Ti2AlC MAX phase in P63/mmc by PBEsol => formation energy -0.77 eV atom⁻¹
BeCu2ZrS4 in Ama2 by PET-MAD-S 1.6 (machine-learned potential) => formation energy -1.05 eV atom⁻¹
AsS2 in R-3m by SevenNet-0 (machine-learned potential) (remark: doubtful: it includes the strain energy of another functional's geometry) => formation energy 0.03 eV atom⁻¹
SrAg2Te2 in C2/c by HSE06 => formation energy -0.83 eV atom⁻¹
DyCo3B2 in P6/mmm by PET-OMat-S (machine-learned potential) => formation energy -0.49 eV atom⁻¹
La2Ni4P3 in I-4m2 by optB86b-vdW (remark: doubtful: it includes the strain energy of another functional's geometry) => formation energy -0.99 eV atom⁻¹
PdAgSn6 in P-1 by PBEsol => formation energy -0.13 eV atom⁻¹
Al3B2Sb3As2 in R3m by PBEsol => formation energy 0.19 eV atom⁻¹
BaVS3 in Pm-3m by PBEsol => formation energy -1.36 eV atom⁻¹
Rh2Mg3 in P-3m1 by LAK (remark: doubtful: it includes the strain energy of another functional's geometry) => formation energy -0.29 eV atom⁻¹
Ag5Cu3 in P2/m by r2SCAN => formation energy 0.08 eV atom⁻¹
C20H28I2O4 in P21/c by rVV10 => formation energy -0.26 eV atom⁻¹
V2Ta3Si4 in P21/c by r2SCAN => formation energy -0.57 eV atom⁻¹
Sc4HfNi5 in P4/mmm by HSE06 (remark: doubtful: it includes the strain energy of another functional's geometry) => formation energy -0.50 eV atom⁻¹
Ru3Ge4 in C2/m by MACE-MPA-0 (machine-learned potential) => formation energy -0.11 eV atom⁻¹
HgVS2 in Pmc21, spins ferromagnetic by LDA (remark: doubtful: it includes the strain energy of another functional's geometry) => formation energy -0.84 eV atom⁻¹